rev-vdW-DF2 predicts that Al(CH3)2Cl on Al/Ir-terminated IrAl(110) with 7.8 preadsorbed Cl atoms/nm² (cell cross-section 1.02 nm^2) (remark: the surface itself rearranges; the layer rearranges into a higher form than its reference, and a lower one may exist; an adsorbed state may be short-lived; it may split as it lands) has a shortest bond from adsorbate Al to surface Ir of 2.76 Å, a shortest bond from adsorbate Al to surface Al of 3.16 Å, a shortest bond from adsorbate Cl to surface Al of 2.31 Å, a Al-C bond length within the adsorbate of 1.99 Å and a Al-Cl bond length within the adsorbate of 2.37 Å.